DFT results

crystal; space group; system; functional; result
ordered Sn0.1Ge0.8Si0.1; No. 8; under biaxial strain of -1.5% in the (001) plane; DFT (PBEsol); "distance from Sn to its farthest first-shell neighbor 2.622 Å; (001) out-of-plane strain 0.957 %"
SnPb2SiGe4; No. 38; under biaxial strain of +0.75% in the (010) plane; DFT (r2SCAN); "distance from Sn to its farthest first-shell neighbor 2.667 Å; (010) out-of-plane strain -0.390 %"
Pt3Cd3SnSb; No. 6; under biaxial strain of +1% in the (100) plane; DFT (PBE); "distance from Sn to its farthest first-shell neighbor 2.803 Å; (100) out-of-plane strain -1.206 %"
ordered Sn0.75Ge0.25O2; No. 65; under uniaxial strain of +2% in the [010] direction; DFT (PBEsol); "distance from Sn to its farthest first-shell neighbor 2.119 Å; mean lateral strain ε_lat -0.187 %"
SnGe5Se2Te4; No. 8; under uniaxial strain of -1% in the [001] direction; DFT (PBE); "distance from Sn to its farthest first-shell neighbor 3.342 Å; mean lateral strain ε_lat 0.019 %"
ordered Sn0.375Ge0.625; No. 6; under biaxial strain of +1% in the (001) plane; DFT (r2SCAN); "distance from Sn to its farthest first-shell neighbor 2.751 Å; (001) out-of-plane strain -0.489 %"
ordered Sn0.5Ge0.5O2; No. 65; under uniaxial strain of -0.8% in the [100] direction; DFT (PBE); "distance from Sn to its farthest first-shell neighbor 2.104 Å; mean lateral strain ε_lat 0.138 %"
SrSnS3; No. 62; -; DFT (PBEsol); distance from Sn to its farthest first-shell neighbor 2.626 Å
Al2SnO5; No. 63; -; DFT (PBEsol); distance from Sn to its farthest first-shell neighbor 2.200 Å
MgSnH3; Cmcm; at 6 GPa; DFT (PBEsol); "distance from Sn to its farthest first-shell neighbor 2.405 Å; relative change in volume ΔV/V_0 -11.42 %"
ordered Sn0.375Si0.125Ge0.5; No. 38; under uniaxial strain of -0.8% in the [001] direction; DFT (PBE); "distance from Sn to its farthest first-shell neighbor 2.788 Å; mean lateral strain ε_lat 0.246 %"
SnGeSi10; No. 8; under biaxial strain of -1% in the (100) plane; DFT (r2SCAN); "distance from Sn to its farthest first-shell neighbor 2.549 Å; (100) out-of-plane strain 0.417 %"
Sn2Ge2SSe3; No. 6; at 4.5 gigapascals; r2SCAN+rVV10; "distance from Sn to its farthest first-shell neighbor 2.734 Å; relative change in volume ΔV/V_0 -10.46 %"
Ba4AlSn3; No. 25; under biaxial strain of +2.4% in the (001) plane; DFT (PBE); "distance from Sn to its farthest first-shell neighbor 3.020 Å; (001) out-of-plane strain -1.633 %"
Au4PbSnP4; Amm2; at 1 GPa; DFT (PBE); "distance from Sn to its farthest first-shell neighbor 3.306 Å; relative change in volume ΔV/V_0 -1.214 %"
SnWO5; No. 9; at 4 gigapascals; DFT (r2SCAN); "distance from Sn to its farthest first-shell neighbor 2.215 Å; relative change in volume ΔV/V_0 -3.185 %"
ordered Sn0.2Si0.8C; No. 44; -; DFT (PBE); distance from Sn to its farthest first-shell neighbor 2.169 Å
SnHgSeTe; No. 25; -; DFT (r2SCAN); distance from Sn to its farthest first-shell neighbor 3.365 Å
Sn3Ge; C2/m; +0.75% uniaxial strain along [100]; DFT (PBEsol); "distance from Sn to its farthest first-shell neighbor 3.116 Å; mean lateral strain ε_lat -0.235 %"
Sn2Ge3Se2Te3; No. 8; under biaxial strain of -3% in the (001) plane; DFT (PBEsol); distance from Sn to its farthest first-shell neighbor 3.180 Å
Pt3Zn3Sn2; No. 25; under uniaxial strain of +1% in the [100] direction; DFT (r2SCAN); "distance from Sn to its farthest first-shell neighbor 2.989 Å; mean lateral strain ε_lat -0.448 %"
Mn2Ir2SnSi; No. 31; under biaxial strain of -2% in the (001) plane; DFT (PBE); "distance from Sn to its farthest first-shell neighbor 2.923 Å; (001) out-of-plane strain 2.158 %"
ordered Sn0.75Si0.25O2; No. 65; at 20 gigapascals; DFT (PBE); "distance from Sn to its farthest first-shell neighbor 2.063 Å; relative change in volume ΔV/V_0 -8.076 %"
CdSnSbBi; No. 25; under biaxial strain of -3% in the (100) plane; rev-vdW-DF2; "distance from Sn to its farthest first-shell neighbor 3.593 Å; (100) out-of-plane strain 4.042 %"